wurtzite MgSe (space group P63mc), (10-10) surface, 18.3 Å film | DFT (PBEsol) | conduction band minimum below the vacuum level: 3.7 eV
Re2C (space group #194), Fe_Re defect, 1/16 substitution | DFT (PBEsol) | energy of substitution: 0.8 eV
LiSc (space group P4/mmm), (110) surface, 12.5 Å film | PET-OMAD-S (machine-learned potential) | γ_surf: 0.9 J/m²
In2GaAl2As5 (space group R3m) | DFT (PBEsol) | C44: 29.43 GPa
(010) CoNiGe2 surface (space group #31), thickness t = 10.7 Å | DFT-LDA (remark: doubtful: it includes the strain energy of another functional's geometry) | γ_surf: 2.6 J/m²
SiGe (space group P21) | MACE-MPA-0 (machine-learned potential) | mixing energy relative to Ge and Si in the P43212 structure: 38.51 meV per atom
InGa2Sb3 (space group #8) | r2SCAN meta-GGA | formation energy: -0.2 eV atom⁻¹
NiGe, slab cut parallel to the (100) plane, approx. thickness 8 Å, Si instead of the outermost Ge | DFT (PBE) (remark: doubtful) | N(E) within ~0.2 eV of E_F: 0.583 states/eV per atom
(0001) epsilon-Mn surface, thickness t = 8.0 Å | DFT (PBE) (remark: doubtful) | avg. NN distance r_NN: 2.360 Å | height difference between the highest and lowest nuclei in the film: 5.850 Å | shortest nearest-neighbor distance: 2.360 Å
ordered In0.5Ga0.5S (space group #160), ultrathin sheet, 3-layer-thick film | PBE+D3(BJ) (remark: doubtful) | conduction band minimum below the vacuum level: 5.2 eV
Nb2C (space group #164) | DFT-LDA | N(E) within ~0.2 eV of E_F: 0.494 states/eV per atom
Ti2Mo2CN (space group #119) | DFT (PBEsol) | N(E) within ~0.4 eV of E_F: 0.697 states/eV per atom